Computed values

With rVV10, we obtain for As1 Bi3 Se2 Te4 (No. 8) a volume per atom of 32.6 Å³ per atom.